Computed values

tetragonal AlZn$_{2}$Y$_{2}$ [#127] was studied in PET-OMat-S (machine-learned potential), where its G$_{Hill}$ equals 29.43 GPa, its VRH Young's modulus equals 76.69 GPa, its elastic stiffness coefficient c$_{11}$ equals 110.4 GPa, its elastic stiffness coefficient c$_{12}$ equals 28.02 GPa, its elastic stiffness coefficient c$_{13}$ equals 57.86 GPa and its elastic stiffness coefficient c$_{33}$ equals 75.24 GPa.
Within r²SCAN, the (100) monoclinic Si$_{2}$CGe surface [#5] (thickness t = 12.0 Å) is found to have a computed E$_{g}$ of 0.36 eV.
Within r2SCAN+rVV10+SOC, a Cd$_{\mathrm{In}}$ center in rhombohedral BiInO$_{2}$ [#166] (sublattice concentration 1/7) is found to have an electronic DOS in a window of about ±0.4 eV centered on the Fermi energy of 0.133 states/eV per atom.
The (11-20) surface of RbScGeBr6 [P312] (7.0 Å film) was studied in r²SCAN, where its electron affinity χ equals 3.56 eV.
orthorhombic Al$_{3}$NiPt$_{2}$TiHf$_{2}$ [#38] was studied in PET-OMat-S (machine-learned potential), where its G$_{Hill}$ equals 67.17 GPa, its VRH Young's modulus equals 175.3 GPa, its highest zone-center phonon frequency of the computed cell equals 314.4 cm-1, its Poisson's ratio ν$_{H}$ in the Hill approximation equals 0.305, its longitudinal wave velocity of the polycrystalline aggregate equals 4.783 km s⁻¹ and its transverse wave speed c$_{T}$ in a polycrystalline solid equals 2.534 km s⁻¹.
An ultrathin sheet of rhombohedral Ta$_{2}$CSb$_{2}$ [#166] (1L) was studied in LDA, where its electronic DOS in a window of about ±0.2 eV centered on the Fermi energy equals 0.426 states/eV per atom.
Within RS-DDH, a neutral Cd vacancy (next to 4 S) in Cd5S4Se [I-4] (30-atom cell) is found to have a computed largest energy gap near the Fermi level of 1.582 eV and a highest spin magnetic moment among all atomic sites of 0.164 Bohr magnetons.
Within HSE, BaGa [P63/mmc] is found to have a computed E$_{g}$ of 0.00 eV.
Within GGA-PBEsol, hexagonal Sn$_{3}$Ni$_{2}$RhSc$_{3}$ [#189] is found to have an elastic stiffness coefficient c$_{33}$ of 119.4 GPa, an elastic stiffness coefficient c$_{44}$ of 80.01 GPa, a Poisson's ratio ν$_{H}$ in the Hill approximation of 0.315, a longitudinal wave velocity of the polycrystalline aggregate of 5.024 km s⁻¹, a transverse wave speed c$_{T}$ in a polycrystalline solid of 2.611 km s⁻¹ and a Debye temperature from elastic constants of 334.0 K.
Within r²SCAN, triclinic GaIn$_{4}$P$_{2}$Sb$_{3}$ [#1] is found to have a unit-cell edge length a of 4.383 Å, a b of 6.192 Å and a c of 11.62 Å.
Within HSE, the (001) tetragonal ULiN$_{2}$ surface [#141] (thickness t = 11.0 Å) (remark: doubtful) is found to have a computed E$_{g}$ of 1.59 eV.
the (11-20) trigonal PdCs$_{2}$TeO$_{6}$ surface [#164] (thickness t = 9.6 Å) was studied in r²SCAN, where its electron affinity χ equals 4.50 eV.
tetragonal ZnNiTi$_{4}$ [#123] was studied in HISS, where its computed E$_{g}$ equals 0.00 eV.
monoclinic Pd$_{3}$V$_{2}$ [#11] was studied in GGA-PBEsol, where its electronic DOS in a window of about ±0.4 eV centered on the Fermi energy equals 1.252 states/eV per atom.
Within HISS, InAlSe2 [Cc] is found to have an electron effective mass m* of 0.25 mₑ.
Within vdW-DF2, Au substituting for Ag (site 2 of 3) in Ca4MgAg3 [P4/mmm] (1 in 12) (remark: doubtful: it includes the strain energy of another functional's geometry) is found to have a substitutional energy of -1.05 eV.
Within SevenNet-l3i5+D3(BJ) (machine-learned potential), orthorhombic BiLaO$_{2}$IBr [#44] is found to have a volume per atom of 23.7 Å3/atom.
monoclinic CdLi$_{2}$SiSe$_{3}$Te [#8] was studied in EV93, where its computed E$_{g}$ equals 2.02 eV.
Within HSE, a W$_{\mathrm{Nb}}$ center in monoclinic NbAsTe [#12] (sublattice concentration 1/10) is found to have an electronic DOS in a window of about ±0.4 eV centered on the Fermi energy of 0.446 states/eV per atom.
orthorhombic NbSiC$_{2}$ [#31] was studied in r²SCAN, where its volume per atom equals 12.2 Å3/atom.
A Pd$_{\mathrm{In}}$ center in rock-salt indium nitride (25% Pd doping) was studied in PBEsol+DMFT, where its maximum dynamically screened moment of a d shell in the paramagnetic state equals 0.072 Bohr magnetons and its maximum instantaneous local moment of a d shell equals 1.005 Bohr magnetons.
Within N12, Hg2Zn6SeSTe6 [Cm] is found to have a volume per atom of 28.0 Å3/atom.
tetragonal diplatinum silicide (Pt$_{2}$Si) [#139] was studied in HISS, where its electronic DOS in a window of about ±0.4 eV centered on the Fermi energy equals 0.201 states/eV per atom.
Pt substituting for Co (site 1 of 8) in Rh5Co8Ni3 [P3m1] (12.5% Pt) was studied in LDA, where its electronic DOS in a window of about ±0.4 eV centered on the Fermi energy equals 1.306 states/eV per atom, its electron spin polarization in an energy window around E$_{F}$ equals -19.76 %, its cell spin magnetic moment equals 14.98 Bohr magnetons and its highest spin magnetic moment among all atomic sites equals 1.750 Bohr magnetons.